{"formula": "aqueous conversion of [Ce(NH2O)(H2O)6]²⁺ (distorted dodecahedral, doublet, ligand bound by 1 O on N and 1 amine N) to [Ce(NH2OH)(OH)(H2O)6]²⁺ (square antiprismatic, doublet, ligand bound by 1 O on N, protonated at amine N)", "case": "balanced by liquid water; ligand, in any protonation state: hydroxylamine", "xc": "LC-ωPBE-D3(BJ)/SMD//B3LYP-D4 with no outer waters", "remark": "not checked against measurements", "standard Gibbs energy change at 25 °C [kJ/mol]": 14.7}
{"formula": "C₂H₆* dissociation to 2 CH₃* on Mo(110)", "xc": "optB88-vdW//rev-vdW-DF2", "remark": "not checked against measurements", "reaction energy (each species adsorbed separately) [eV]": -0.74}
{"formula": "amorphous HfF4", "case": "reaction Hf(C2H5)2* + F* + C2H6(g) → Hf(C2H5)3* + HF(g) at a top Hf atom (originally bonded to 6 F), 1.39 nm² cell", "xc": "RPBE//r²SCAN+rVV10", "remark": "not checked against measurements; one site of one small amorphous model", "reaction energy of the ligand's uptake [eV]": 3.52}
{"formula": "an isolated pair of neutral Lu and Ir atoms", "case": "lowest electronic state found, head-on collision, by centre-of-mass energy", "xc": "scalar-relativistic LDA", "remark": "not checked against measurements; lacks spin-orbit coupling, which matters here", "distance of closest approach (at 1 eV) [Å]": 1.665, "distance of closest approach (at 3 eV) [Å]": 1.630, "distance of closest approach (at 10 eV) [Å]": 1.538, "distance of closest approach (at 30 eV) [Å]": 1.394, "distance of closest approach (at 100 eV) [Å]": 1.183}
{"formula": "diamond cubic Si", "sg": "Fd-3m", "case": "C on Si's site next to interstitial Cl, charge -1, atom: Si with 1 C at 1.89 Å and 3 Si at 2.30 to 2.44 Å, 1.9 Å from the defect", "xc": "HSE06 ΔSCF on r²SCAN geometries", "remark": "such values missed their lab check; one k-point can split like atoms by about 0.3 eV; the frozen core may make Si's shifts 10 to 20% too large", "core-level Si 2p binding-energy shift (relative to the perfect crystal) [eV]": -0.11}
{"formula": "Ru(acac)3 adsorbed on Ru(0001) precovered with 7.5 H per nm²", "case": "1.59 nm² cell, acac: acetylacetonate", "xc": "optB88-vdW//rev-vdW-DF2", "remark": "the same calculation in rev-vdW-DF2 missed its lab check on clean surfaces", "adsorption energy (negative if bound) [eV]": -2.77, "change in adsorption energy from the clean surface (positive if weaker) [eV]": 0.31}
{"formula": "amorphous InGaZnO_x (In/Ga/Zn molar ratio 4/2/3)", "case": "O atom (bonded to 3 In and 1 Zn; 3.39 Å from the defect) at an O vacancy holding two H (charge +2; as one H on metal and a hydroxyl; the missing O was bonded to 3 In; nearest metals In at 2.0 Å, In at 2.2 Å, In at 2.2 Å, Ga at 3.0 Å and Zn at 3.1 Å)", "xc": "LAK on r²SCAN geometries", "remark": "such values missed their lab check; a learned potential made the glass", "quadrupole coupling C_Q of ¹⁷O [MHz]": -2.60}
{"formula": "LiNbO₃", "sg": "R3c", "case": "structure type LiNbO₃, tensile axis ∥ [101̄1], other σij = 0", "xc": "GGA-PBEsol", "true tensile stress (at 1% tensile strain) [GPa]": 1.68, "true tensile stress (at 2.5% tensile strain) [GPa]": 4.06, "true tensile stress (at 5% tensile strain) [GPa]": 7.45, "true tensile stress (at 7.5% tensile strain) [GPa]": 9.69, "true tensile stress (at 8.8% tensile strain) [GPa]": 9.87}
{"formula": "SiGe (F-43m) at a substitutional Sn doping level of 8.7×10²⁰ cm⁻³ (Ge-site dopant fraction x = 3.7%)", "case": "neutral dopants periodically arranged in the ordered alloy, cell fixed to the undoped r2SCAN one, site point group -43m", "xc": "r²SCAN", "remark": "not checked against measurements", "mean nearest-neighbor distance of Sn [Å]": 2.522, "displacement of Sn from the lattice site [Å]": 0.00, "mean nearest-neighbor distance of the replaced atom in the undoped host [Å]": 2.402}
{"formula": "SiMe2Cl2 adsorbed on bare Cu(111)", "case": "adsorbed as the whole molecule, 1.14 per square nanometre", "xc": "r²SCAN+rVV10", "remark": "at best metastable, as a reacted form is lower in r2SCAN+rVV10", "deformation energy of the surface [eV]": 0.01, "deformation energy of the adsorbate [eV]": 0.01, "interaction energy of the deformed adsorbate and surface [eV]": -0.57, "nonlocal dispersion term of the adsorption energy [eV]": -0.41}
{"formula": "glassy Ga₂O₃", "case": "Ga atom (bonded to 4 O; 2.88 Å from the defect) at interstitial H (charge -1; as H on metal; nearest metals Ga at 1.6 Å, Ga at 2.4 Å, Ga at 2.6 Å, Ga at 2.9 Å and Ga at 2.9 Å)", "xc": "r²SCAN", "remark": "not checked against measurements; a learned potential made the glass; the structure isn't a minimum in HSE06; usually not the lowest form at this charge; without the cell's charged background, about 0.2 eV higher per unit of positive charge; with the core hole its sign may differ", "initial-state Ga 1s binding-energy shift (relative to its element's mean in the defect-free film) [eV]": -0.06, "initial-state Ga 1s binding-energy shift (relative to the same atom without the defect) [eV]": -0.01}
{"formula": "α-GeTe", "sg": "R3m", "case": "manganese on the germanium site (MnGe), best-case growth conditions for incorporation, μ_Mn = -1.23 eV and μ_Ge = 0 eV with the elemental standard states as zero", "xc": "r²SCAN+rVV10 with HSE06 band edges", "remark": "the defect may not keep this charge in a larger cell; not checked against measurements", "formation energy with Fermi level at valence band top (charge -1) [eV]": 1.36, "formation energy with Fermi level at valence band top (charge -3) [eV]": 3.05}